Simulation summary

At the LAK on r²SCAN geometries level, an O atom (bonded to 4 Ga; 2.81 Å from the defect) at interstitial H (charge -1; as a hydroxyl; nearest metals Ga at 2.4 Å, Ga at 2.4 Å, In at 2.5 Å, In at 2.6 Å and Ga at 3.0 Å) in In-Ga-O in the amorphous phase (In:Ga at. ratio 1:5) (remark: such values missed their lab check; a learned potential made the glass; metals trap two of the electrons, and in HSE06 such forms are almost never as stable as charge +1) shows an electric quadrupole coupling constant C_Q of the O-17 nucleus of -3.09 MHz.
At the ωB97M-V/C-PCM//B3LYP-D4 with no outer waters level, the aqueous equilibrium [GaF4(H2O)2]⁻ + F⁻ ⇌ [GaF5]²⁻ + 2 H2O (remark: the same calculation in ωB97M-V/SMD missed its lab check) shows a log10 K_assoc at T = 25 °C of 12.4.
According to optB88-vdW//rev-vdW-DF2, the reaction SiH3* → SiH2* + H* on Si-terminated PtSi(011) (axes b < a < c) (remark: the same calculation in rev-vdW-DF2 missed its lab check; the saddle has no imaginary mode on a rigid slab) has a forward activation barrier from the adsorbed reactant of 0.81 eV.
According to transition-state theory on ωB97M-V//PBE0-D3(BJ), the gas-phase reaction LuEt3 → LuHEt2 + C2H4 (remark: not checked against measurements; the saddle lies below the separated products) has a log10 of the HPL rate constant k∞ in s⁻¹ at 200 °C of 4.1, a log10 of the HPL rate constant k∞ in s⁻¹ at 300 °C of 5.6 and a log10 of the HPL rate constant k∞ in s⁻¹ at 400 °C of 6.7.
According to transition-state theory on r²SCAN+rVV10, the reaction N-H* + MoO2Cl2 → N-MoO2Cl* + HCl at a full inhibitor layer of hexafluoroacetylacetone (enol) (bound by Hhfac + NH2* → C5HO2F6* + NH3; 1.7 per nm²), less one molecule per cell, on amorphous Si3N4 with 4.3 NH2 and 4.3 NH per nm² (1.16 nm² cell, gas at 10 Pa) (remark: not checked against measurements; from a constrained structure, not a true saddle; its edge-sharing tetrahedra may be unusually reactive; one patch of a glass that a learned potential made; the slab has a lower form; with estimated vibrations) has an Arrhenius activation energy Ea with the adsorbed state as initial state, T = 400 °C of 1.13 eV, a log₁₀ of the Arrhenius prefactor for the surface reaction starting from the adsorbed state, in s⁻¹, at 400 °C of 13.2, a log10 of the first-order rate constant for reaction of the adsorbed species, in s⁻¹, at 400 °C of 4.7 and a decadic logarithm of the reaction probability per incident molecule at 400 °C of -4.6.
According to r²SCAN+rVV10, rutile TiO2 codoped with 4 Al_Ti and 4 Sb_Ti per 8 f.u. (most stable configuration found, fully relaxed, P-421m symmetry, ideal rutile axes, a ≤ b) (remark: not checked against measurements) has a lattice parameter a of 4.529 Å, a unit-cell edge length b of 4.529 Å, a lattice parameter c of 2.977 Å and a unit-cell volume per formula unit (V/Z) of 30.53 Å3.
According to r²SCAN+rVV10, polar orthorhombic (Pca21) HfO2 ((011) film at 0% biaxial strain) (remark: not checked against measurements) has an orientationally averaged static dielectric constant, clamped cell of 20.9, a low-frequency dielectric constant along the growth direction at constant strain of 22.1, a mean electronic dielectric constant of 4.73, an εa at fixed strain (static, long axis) of 18.7, an εb at fixed strain (static) of 22.8 and a static dielectric constant parallel to the polarization axis c at constant strain of 21.3.
According to LAK on r²SCAN geometries, an In atom (with a share of the trapped electrons; neighbours O at 2.18, 2.27, 2.27, 2.30 and 2.37 Å; nearest metal In at 3.07 Å; 2.76 Å from the defect) at interstitial H (charge -1; as a hydroxyl; nearest metals Ga at 2.5 Å, Ga at 2.6 Å, In at 2.8 Å, Ga at 3.1 Å and Ga at 3.1 Å) in amorphous mixed oxide of indium, gallium and zinc in the atomic proportions 2:1:1 (remark: such values missed their lab check, which had only other elements; a learned potential made the glass; it may ionize in a larger cell; metals trap two of the electrons, and in HSE06 such forms are almost never as stable as charge +1; includes a lasting rearrangement of the glass) has a C_Q (e²qQ/h) of ¹¹⁵In of -183 MHz and an asymmetry parameter η of the electric field gradient tensor of 0.20.
According to ωB97M-V/SMD//B3LYP-D4, the aqueous-phase hydrolysis of the In-P linkage by H3O⁺ in the InCl2(H2O)-PH2 cluster representing InP (microsolvated by 3 additional H2O, c(etchant) = 1 mol/L, bond hydrolysis) (remark: this method missed its lab check; includes the metal's uptake of water; the metal may hold too few waters) has a Gibbs free energy of association of the separated reactants into the reactant complex at 25 °C of 26.2 kJ/mol, a ΔG‡ of the first step (H transfer) measured from the separated reactants at 25 °C of 78.7 kJ/mol, a Gibbs free energy of the intermediate (bond intact, no new ligand other than water on the metal) relative to the separated reactants at 25 °C of 2.4 kJ/mol, a ΔG(isolated reactants → transition state 2) for cleavage of the In–P bond at 25 °C of 15.4 kJ/mol and a Gibbs free energy of the product complex relative to the separated reactants at 25 °C of 3.9 kJ/mol.
At the r²SCAN+rVV10 level, Pt_4 cluster on the clean TaC(100) surface (most favorable lying-down configuration) shows a smallest Pt-Pt separation within the cluster of 2.63 Å, a d_min(C_surf) of 1.98 Å, a Q_Bader of the cluster of -1.82 e, a Hirshfeld net spin population N↑ − N↓ of the cluster of 0.0 μB and a cluster–support adhesion energy, E_adh (gas-phase cluster fixed in the adsorbed geometry as reference, positive for binding) of 15.23 eV.
At the PBEsol (partly with r²SCAN force constants) + T-matrix and Boltzmann transport level, Ag on Mg's site in MgO [Fm-3m] (charge -1, no free-carrier scattering, 1e20 defects/cm³, 300 K, relaxation-time approximation) (remark: the same calculation in r2SCAN missed its lab check on dopants that give free carriers; the defect's scattering is probably a little low) shows a 50% accumulation frequency of the lattice thermal conductivity of 6.6 THz and a phonon mean free path at 50% cumulative thermal conductivity of 24 nm.
At the HSE06 level, a complex of a substitutional Sb dopant and a Si self-interstitial in silicon (Q = 0, S = 1/2, point group ~Cs) shows a spin population summed over all Sb atoms of 0.42 electrons and a spin population summed over all Si atoms of 0.58 electrons.
At the transition-state theory on RPBE with PBEsol's prefactor level, a single Ru adatom at an A step (with a square microfacet), with Sn in every third site of its edge, of Ru(0001) (remark: the same calculation in r2SCAN+rVV10 missed its lab check on barriers; the adatom is metastable, as it's lower once it enters or rearranges the surface; functionals disagree on its spin; the added element's arrangement is assumed) shows a terrace diffusion hop rate per path at 25 °C of 2.4 s⁻¹, a terrace diffusion hop rate per path at 100 °C of 670 s⁻¹, a terrace diffusion hop rate per path at 250 °C of 400000 s⁻¹ and a terrace diffusion hop rate per path at 400 °C of 1.4e+07 s⁻¹.
According to PBE0-D3(BJ)//ωB97X-D3(BJ), gaseous SiOCl2 (name: dichlorooxosilicon) has an ionisation energy (vertical) of 11.07 eV and an IE_ad of 10.52 eV.
At the RPBE-D3//r²SCAN+rVV10 level, H2Se precursor or reactant on a fluorinated α-Al2O3(0001) surface with 15.3 bridging fluorine atoms per nm² (molecularly adsorbed at 0.73 per nm²) (remark: not checked against measurements) shows a binding energy to the surface (negative if bound) of -0.17 eV.
At the LC-ωPBE-D3(BJ)/SMD//B3LYP-D4 with no outer waters level, the aqueous conversion of [Mg(H2O)6]²⁺ (octahedral, singlet) to [Mg(H2O)5]²⁺ (trigonal bipyramidal, singlet) (equation balanced using liquid H2O) (remark: not checked against measurements) shows a standard Gibbs energy change (ΔG°, 25 °C) of 15.7 kJ/mol.
At the r²SCAN+rVV10 level, a 5-atom Cu cluster on bare TiN(100) (unreacted with the surface) (remark: this method missed its lab check; the flat form isn't level) shows an energy of the heaped or upright form less the flat-lying form of -0.54 eV.
At the HSE06 level, a Ge substitutional on Ti in anatase (titanium dioxide) (minimum-energy configuration at every charge state) (remark: the supercell may bias an open shell's anisotropy; not checked against measurements) shows a formation energy change ΔE_form at the VBM for defect charge +1 and a -1.5% hydrostatic change in cell volume of -7 meV, a formation energy at -2% (001) biaxial strain relative to the unstrained crystal, charge state +1, Fermi level at the valence band maximum of -98 meV and an E_form(ε = -1%) − E_form(ε = 0), uniaxial σ ∥ [100], q = +1, EF = EV, lowest-energy orientation of -36 meV.
According to r²SCAN ΔSCF on r²SCAN+rVV10 geometries, a Cl atom (bonded to Mo, and to Cu of the surface; one of 2 alike) of intact adsorbed MoCl5 on bare Cu(111) (coverage 1.14 per nm²) (remark: its lab check passed, but had no case like this; may include a change of magnetic state) has a Cl 2p3/2 core-level binding energy (CLBE, Fermi-level reference, aligned to one measured peak) of 198.29 eV.
At the RPBE//rev-vdW-DF2 level, cyclo[CH2CH2CHCHCH]* on Si-terminated hexagonal MoSi2(10-11) (remark: the same calculation in rev-vdW-DF2 missed its lab check) shows a formation energy ΔEf with respect to gaseous CH4 and H2 of 6.10 eV.
At the r²SCAN with semicore states level, a Zn atom (bonded to 4 O at 1.92 to 2.18 Å) in In-Zn-O in the amorphous phase (In:Zn at. ratio 1:3) (melt-quench model no. 3, without defects) (remark: such values missed their lab check; a learned potential made the glass) shows a ⁶⁷Zn C_Q of 29.3 MHz.
According to RPBE//rev-vdW-DF2, the Br adatom layer on the Si/Ti-terminated TiSi2(131) slab (Strukturbericht C54, bulk lattice parameters a < b < c) (surface cell area 1.11 nm²) (remark: not checked against measurements) has a mean reaction energy per adsorbate for forming the adlayer from Br2(g), at 0.9 nm⁻² of -2.19 eV, a mean reaction energy per adsorbate for forming the adlayer from Br2(g), at 1.8 nm⁻² of -2.16 eV, a mean reaction energy per adsorbate for forming the adlayer from Br2(g), at 2.7 nm⁻² of -2.13 eV, a mean reaction energy per adsorbate for forming the adlayer from Br2(g), at 4.5 nm⁻² of -1.87 eV, a mean reaction energy per adsorbate for forming the adlayer from Br2(g), at 5.4 nm⁻² of -1.80 eV and a mean reaction energy per adsorbate for forming the adlayer from Br2(g), at 7.2 nm⁻² of -1.44 eV.
According to r²SCAN on HSE06 geometries, C on O's site next to Sn on Si's site in alpha-quartz SiO2 [P3221] (charge +1, spin 1/2, about C1 symmetry, nucleus: O with 2 Si at 1.62 Å, 3.04 Å from the atom with the most spin) (remark: this charge is never the stable one; in a test radical the isotropic part was over 25% off the all-electron value) has an a_iso(¹⁷O) of -9.98 MHz and a ¹⁷O dipolar hyperfine coupling T (A∥ = a_iso + 2T) of -1.16 MHz.
At the rev-vdW-DF2 level, F(ads) on the Ir (111) facet (adsorbate density 10.3 F nm⁻² (6/cell), lowest-energy position of the weakest-bound atom, remaining adsorbates on the surface) shows a vertical offset of F above the highest atoms of the clean substrate of 1.94 Å, a minimum F–Ir interatomic distance of 1.92 Å, a minimum separation between this F and the remaining F adatoms of 2.73 Å and an atoms-in-molecules (AIM) charge of fluorine of -0.44 e.
According to r²SCAN+rVV10, wurtzite GaN:Zn (12.5% of cation sites) with compensating N vacancies (4.17% of N sites) (fully relaxed, one Ga42Zn6N46 SQS, uniform switching through the layered hexagonal (P6_3/mmc) structure) has a volume per cation at the transition state of 22.32 Å3, a c/a ratio at the transition state of 1.394 and a calculated band gap (at the transition state) of 0.56 eV.
According to transition-state theory on optB88-vdW//r²SCAN+rVV10, aniline adsorbed on m-ZrO2(-111) hydroxylated with 4.5 bridging OH nm⁻² (surface cell area 1.33 nm², p = 10 Pa) (remark: not checked against measurements; includes a rearrangement of the surface) has a log10 of the equilibrium site occupancy (fraction of sites) by the intact molecule at 250 °C, neglecting reactions of 0.0.
According to HSE06 on r²SCAN geometries, a Ga atom (neighbours O at 1.86, 1.86 and 1.94 Å; nearest metal Ga at 3.07 Å; 1.73 Å from the defect) with the most spin in its sphere at an O vacancy (charge +1; the missing O was bonded to 2 Ga and 1 Zn; nearest metals Ga at 1.7 Å, Ga at 2.9 Å, Zn at 3.0 Å, Ga at 3.0 Å and Ga at 3.7 Å) in Ga-Zn-O in the amorphous phase (Ga:Zn at. ratio 1:1) (remark: a learned potential made the glass; this form is never the stable one in HSE06) has a Ns↑ − Ns↓ in the atom's PAW sphere of 0.186 electrons, a p-projected spin density integrated over the atomic PAW sphere of 0.138 electrons and a nd↑ − nd↓ in the atom's PAW sphere of 0.002 electrons.
At the r²SCAN-D4/SMD//B3LYP-D4 with no outer waters level, the aqueous equilibrium [Pb(H2O)6]²⁺ + C4H4O6²⁻ ⇌ [Pb(C4H4O6)(H2O)] + 5 H2O (ligand, in any protonation state: L-tartrate) (remark: the same calculation in ωB97M-V/SMD missed its lab check; the method's mean absolute error on like measurements is 8.8 log units) shows a log10 K_assoc at T = 25 °C of 10.7.
According to LAK on r²SCAN geometries, a hydroxyl's H at interstitial H (charge -1; with two electrons trapped on metals) in Ga-Zn-O in the amorphous phase (Ga:Zn at. ratio 2:1) (remark: such values missed their lab check, which had only other elements; a learned potential made the glass; most sites include a lasting rearrangement of the glass; most sites are probably less stable than at charge +1) has a mean magnitude of the ²H quadrupolar coupling constant C_Q over 6 sites of 0.219 MHz, a min abs(C_Q) for ²H over 6 sites of 0.164 MHz, a max abs(C_Q) for ²H over 6 sites of 0.296 MHz and a 1σ width of the distribution of ²H quadrupolar coupling (C_Q) magnitudes over 6 sites of 0.048 MHz.
According to PBEsol + Boltzmann transport with a constant relaxation time, SrRh2Ge2 [I4/mmm] (r2SCAN structure) (remark: the same calculation in r2SCAN missed its lab check on Hall coefficients for a constant mean free path; the mean Hall coefficient's sign depends on the scattering that is assumed) has a normal Hall coefficient at 295 K (low field along a, negative for n-type conduction) of 4.72 ×10⁻¹⁰ m³/C, an ordinary weak-field Hall coefficient at 295 K with the field along the c axis (negative for electron-like carriers) of -4.45 ×10⁻¹⁰ m³/C and a direction-averaged ordinary low-field Hall coefficient RH at 295 K (negative for electrons) of 1.66 ×10⁻¹⁰ m³/C.
According to B2GP-PLYP-D3(BJ)//ωB97X-D3(BJ), the gas-phase dissociative ionization e⁻ + MoF2(NH2) → MoF(NH2) + F⁺ + 2 e⁻ (remark: not checked against measurements) has a thermochemical threshold Eth(0 K) of 22.87 eV.
At the rev-vdW-DF2 level, Mo((CH3)3CN)2(CH3NCH2)(N(CH3)2) adsorbed on Mo(111) shows a maximum C-C bond length within the adsorbate of 1.56 Å.